At the r2SCAN+rVV10 level, a surface Hf atom (bonded to 6 O; 0.9 Å below the adsorbate-free surface's top heavy atom) beside reacted HCOOH (split into CHO2 (on Hf) and H (on O)) on clean m-HfO2(001) (θ = 0.95 nm⁻²) (remark: the surface is metastable, as it has a lower form; other products may be lower) shows a shortest bond length Hf-O of 2.04 Å and a longest bond length Hf-O of 2.23 Å.